Calculated properties

When Ga substituting for Ge in the amorphous Ti0.50(Si,Ge)0.50 contact film on Si0.5Ge0.5 (site 10, 8 Ti neighbors, sample 17) is calculated with r2SCAN (our DFT code, unrelaxed, k points: 4), the segregation energy from the bulk is 0.191 eV and the shift of the electron barrier is -0.000567 eV. When O on Re(0001) exposed to 100 L O2 at 350 K is calculated with kinetic Monte Carlo on BEEF-vdW (VASP), the oxygen coverage is 0.75 ML.